Formula, System, Method, Remark, Mean bond length from V to the ligand's carboxyl O [Å], Mean bond length from V to oxo [Å], Mean bond length from V to hydroxide [Å], Mean bond length from V to water [Å], Number of hydrogen bonds donated to the outer waters, Number of hydrogen bonds accepted from the outer waters
[VO(C₂HO₄)(OH)(H₂O)₂]+ in water, "octahedral, singlet, ligand bound by 2 carboxyl O, protonated at carboxyl O; ligand, in any protonation state: oxalate", B3LYP-D4/C-PCM with 12 explicit outer waters, a species often fell apart among outer waters, 2.018, 1.587, 1.719, 2.123, 6, 4